First-principles data

- CuPd2Zr (Pmmn): LDA (remark: doubtful: it includes the strain energy of another functional's geometry) enthalpy of formation -0.62 eV/atom
- ZnCuNiRh (F-43m), (110) facet, thickness t = 4.1 Å: PBEsol+SOC magnetization M 0.22 μ_B/atom
- CuKTe (P-6m2): LDA hole effective mass (harmonic mean over directions) 0.235 m₀
- W4C3 (R-3m), (11-20) facet, thickness t = 4.5 Å: r²SCAN+rVV10 N(E) within ~0.2 eV of E_F 0.568 states/eV per atom
- Ti2Ag (I4/mmm), Ga substituting for Ti, 1 in 18: HSE06 N(E) within ~0.4 eV of E_F 0.430 states/eV per atom
- NaBa3SbO6 (R-3c), neutral Na-on-Sb antisite, 44-atom cell: DSH (remark: doubtful) calculated largest eigenvalue gap in the neighborhood of the Fermi level 2.544 eV
- HfSnS2Te2 (P-3m1), Se substituting for S, 1 in 8: OFR2 N(E) within ~0.4 eV of E_F 0.192 states/eV per atom
- RuFeIr3 (C2/m), (100) surface, 9.7 Å film: TM N(E) within ~0.2 eV of E_F 1.140 states/eV per atom, DOS spin polarization near E_F -4.28 %, maximum local spin moment 2.684 Bohr magnetons
- PtCo4Ir (C2): PBEsol mean atomic volume 12.0 Å^3/atom
- AlGa3P2Sb2 (Pm): PBEsol mean atomic volume 24.1 Å^3/atom
- CoIrTi2 (R-3m): PBEsol N(E) within ~0.4 eV of E_F 0.811 states/eV per atom, maximum local spin moment 1.157 Bohr magnetons
- t-selenium, substitutional Al, 11.1% Al-doped: r²SCAN+D3(BJ) calculated energy gap between occupied and unoccupied states 0.000 eV
- Ga3Co2Mn (P4/mmm), (110) facet, thickness t = 3.9 Å: PBEsol work function Φ 4.64 eV
- Pt3Rh2 (I4/mmm), (110) facet, thickness t = 3.9 Å: HSE06 calculated E_g 0.00 eV
- AgPd3Hf2 (P4mm), (110) facet, thickness t = 9.7 Å: PBEsol N(E) within ~0.2 eV of E_F 0.603 states/eV per atom
- AlHf6As2 (P-62m): MS-B86bl mean atomic volume 19.3 Å^3/atom